Computed values

Within r²SCAN, EuPt₄B (europium platinum boride) [P6/mmm] is found to have a net magnetic moment μ of 1.11 μB/atom.

LiGeI₃ [Imm2] was studied in r2SCAN+rVV10, where its net magnetic moment μ equals 0.00 μB/atom.

Within HSE06+D3, Cu₉Ga₁₃S₂₄ (copper gallium sulfide) [P4̄] is found to have a net magnetic moment μ of 0.00 μB/atom.

rhombohedral TiHgO₃ [R3c] was studied in r2SCAN+D4, where its net magnetic moment μ equals 0.00 μB/atom.

LiHg₃ intermetallic [Pm3̄m] was studied in r²SCAN, where its net magnetic moment μ equals 0.00 μB/atom.

NaBeH3 [Cmcm] was studied in r²SCAN, where its net magnetic moment μ equals 0.00 μB/atom.

Within vdW-DF-cx, mitrofanovite Pt3Te4 [R-3m] is found to have a net magnetic moment μ of 0.00 μB/atom.

Ga₂GeTe₄ [P3̄m1] was studied in r²SCAN, where its net magnetic moment μ equals 0.00 μB/atom.

Within r2SCAN+rVV10, HfGe₂O₆ [R3] is found to have a net magnetic moment μ of 0.00 μB/atom.

ZnNH₂Cl [I2₁2₁2₁] was studied in r2SCAN+rVV10, where its net magnetic moment μ equals 0.00 μB/atom.

Na3NbS4 [I-42m] was studied in r²SCAN, where its net magnetic moment μ equals 0.00 μB/atom.

Within PBEsol, CaCuAl intermetallic [P6̄m2] is found to have a net magnetic moment μ of 0.00 μB/atom.

BaMnGe (barium manganese germanide) [P4/nmm] was studied in r2SCAN+rVV10, where its net magnetic moment μ equals 0.00 μB/atom.

KReO₄ (potassium rhenium oxide) [F4̄3m] was studied in r²SCAN, where its net magnetic moment μ equals 0.00 μB/atom.

Within r2SCAN+rVV10, cubic perovskite CaRbBr₃ is found to have a net magnetic moment μ of 0.00 μB/atom.

Within r²SCAN, Bi₂LuO₄Cl [P4/mmm] is found to have a net magnetic moment μ of 0.00 μB/atom.

AgAlCl₄ (silver aluminum chloride) [Pmn2₁] was studied in r²SCAN, where its net magnetic moment μ equals 0.00 μB/atom.

Nb₂YSi₂C [P4/mmm] was studied in r2SCAN+rVV10, where its net magnetic moment μ equals 0.00 μB/atom.

Within r²SCAN, GaAsO₄ [I4̄2m] is found to have a net magnetic moment μ of 0.00 μB/atom.

Within r²SCAN, MgBeAl₂Te₅ (magnesium beryllium aluminum telluride) [Cm] is found to have a net magnetic moment μ of 0.00 μB/atom.

Within r2SCAN+rVV10, Ba₂MgBr₆ (barium magnesium bromide) [P6̄2m] is found to have a net magnetic moment μ of 0.00 μB/atom.

SrSbBr2F5 [P-1] was studied in r2SCAN+rVV10, where its net magnetic moment μ equals 0.00 μB/atom.

BiBaPo₈ [I4mm] was studied in r2SCAN+rVV10, where its net magnetic moment μ equals 0.00 μB/atom.

Within r²SCAN, ZrNiSi (zirconium nickel silicide) [Pnma] is found to have a net magnetic moment μ of 0.00 μB/atom.